Simulation summary

LaYInGa [P4mm], neutral Y vacancy, 32-atom cell; PBEsol; density of states within about 0.4 eV of the Fermi level 0.673 states/eV per atom
tetragonal SrCo2Ga2 (100) [P4/nmm], 4.2 Å thin film; r2SCAN (remark: doubtful); work function 2.65 eV
tetragonal Pb4GeTe5 (100) [I4], 15.0 Å thin film; r2SCAN+rVV10; surface energy 0.37 J/m2
tetragonal TiAgAl2 (110) [P4mm], 4.2 Å thin film; PBEsol; density of states within about 0.2 eV of the Fermi level 1.098 states/eV per atom
BaRhPdSb2, slab cut parallel to the (100) plane, about 9 Å thick, orientation given in the ordered crystal's axes, with iridium in place of the outermost rhodium; r2SCAN; density of states within about 0.2 eV of the Fermi level 0.646 states/eV per atom
V3Mn2Al2 [R-3m], neutral V vacancy (4-fold site), 28-atom cell; BLYP (remark: doubtful); density of states within about 0.4 eV of the Fermi level 0.867 states/eV per atom; spin polarisation near the Fermi level -18.90 %; net spin moment of the cell 7.465 μB; largest spin moment on one atom 2.378 μB
tetragonal In2AlNAs2 (100) [I-4m2], 5.9 Å thin film; LDA; ionization potential 4.84 eV
monoclinic La2AgP2O (110) [C2/m], 12.1 Å thin film; LDA; ionization potential 3.35 eV
rhombohedral Sc3Pd2 [R-3], Hf_Sc defect (10-fold site), 1/18 substitution; HSE06; density of states within about 0.4 eV of the Fermi level 0.788 states/eV per atom
güggenite (MgCu2O3), Sb_Mg defect, 1/8 substitution; optPBE-vdW (remark: doubtful: it includes the strain energy of another functional's geometry); substitution energy 3.66 eV
rhombohedral La4InGa2 (10-11) [R-3m], 4.5 Å thin film; r2SCAN; theoretical band gap 0.00 eV
orthorhombic AuSn (001) [Pnma], 5.6 Å thin film; HSE06; theoretical band gap 0.00 eV [expt.: bulk AuSn (B8_1, P63/mmc): band gap 0 eV (a metal, no gap)]
tetragonal GdPt2Ge2 [P4/nmm], neutral Pt_Ge defect (5-fold site), supercell of 30 atoms; r2SCAN; density of states within about 0.4 eV of the Fermi level 0.460 states/eV per atom; spin polarisation near the Fermi level -0.30 %; net spin moment of the cell 42.84 μB; largest spin moment on one atom 6.808 μB
Ti2ZnN MAX phase, Mg_Ti defect, 1/16 substitution; r2SCAN; density of states within about 0.4 eV of the Fermi level 0.491 states/eV per atom
orthorhombic calcium tin oxide (100) [Pnma], 11.4 Å thin film; N12; theoretical smallest direct gap 1.793 eV
tetragonal TiMnSb (001) [P4/nmm], 18.1 Å thin film; r2SCAN; mean distance to the nearest neighbour 2.560 Å; distance between the film's outermost nuclei 15.48 Å; shortest distance between two atoms 2.506 Å
tetragonal Sr2Cu2ZnO2S2 [I4/mmm]; SevenNet-0 (machine-learned potential); volume 16.0 Å³/atom
orthorhombic Pb2SnS3 [Immm]; HSE12s; theoretical smallest direct gap 0.294 eV
tetragonal MgTiCu4In2 [P4/mmm], Sc_Ti defect, 1/4 substitution; AM05 (remark: doubtful: it includes the strain energy of another functional's geometry); substitution energy -0.67 eV
rhombohedral Cd5SSeTe3 (11-20) [R3m], 4.4 Å thin film; HSE06; theoretical band gap 2.80 eV
CaMnIrO4 [P2/m]; SevenNet-0 (machine-learned potential); shear modulus (Hill average) 35.11 GPa; Young's modulus (Hill average) 92.57 GPa; highest zone-centre vibration of the computed cell 474.9 cm⁻¹; Poisson's ratio (Hill average) 0.318; longitudinal speed of sound in a polycrystal 4.655 km/s; transverse speed of sound in a polycrystal 2.403 km/s
Au5Cu4Ga2 [C2/m], (100) surface, 8.5 Å film; r2SCAN+D4+SOC (remark: doubtful: it includes the strain energy of another functional's geometry); surface energy 1.47 J/m2
rhombohedral Zr6InC (11-20) [R-3], 8.5 Å thin film; HSE06; theoretical band gap 0.00 eV
orthorhombic Pd3As2 [Ibam]; PBEsol; elastic Debye temperature 286.6 K
orthorhombic YAuSi (001) [Pnma], 15.4 Å thin film; mBEEF; density of states within about 0.2 eV of the Fermi level 0.508 states/eV per atom
LiNbCoAl [F-43m], Ti substituting for Nb, 1 in 16; r2SCAN; lattice constant a 5.915 Å; mean distance from the doped site to its 8 nearest neighbours 2.552 Å; change in volume per atom -0.192 %
tetragonal Ta4GeSi [P4/mcc]; rev-vdW-DF2; density of states within about 0.4 eV of the Fermi level 0.594 states/eV per atom
tetragonal Ni2AgCuIn8 [P422], Au_Ni defect (site 2 of 2), 1/4 substitution; HSE06 (remark: doubtful: it includes the strain energy of another functional's geometry); substitution energy -0.01 eV
Pd3CuGa2 [P4/mmm]; HSE06; theoretical band gap 0.00 eV
RhCo3 [P63/mmc]; HSE06; density of states within about 0.4 eV of the Fermi level 0.438 states/eV per atom; spin polarisation near the Fermi level -52.28 %; largest spin moment on one atom 2.186 μB
monoclinic Al5P4As [Cm]; PBEsol; bulk modulus 84 GPa
monoclinic Cu2ZnSnSeTe3 [Cm]; r2SCAN+D3(BJ)-ATM; density of states within about 0.2 eV of the Fermi level 0.053 states/eV per atom